DFT results

With r2SCAN+rVV10, we obtain for the etch step SF6(g) → F (on 2 Au) + SF5 (on 2 Au), where the SF5 is held only through its F, with no bond from its S to the surface (SF6 breaking its S-F bond) on clean Au(111) (1.16 nm² cell) (remark: the saddle covers only a later part of the step; the saddle may be that of another motion) a F-S distance at the transition state (a bond that the reaction breaks) of 3.09 Å and a lower bound on the transition state's imaginary frequency of 31 cm-1.